DFT results

Within r2SCAN meta-GGA, the N–Ti complex (N_i–Ti_Hf) in monoclinic HfO2 (N↑ − N↓ equivalent to 0 μB at q = -1 and 1 μB at q = -2, higher-lying local minimum at q = -2) (remark: one charge is never the lowest (negative U)) is found to have a mass-weighted displacement ΔQ between the charge states (-1/-2) of 4.72 amu^½ Å and a largest displacement of an atom between the charge states (-1/-2) of 0.61 Å.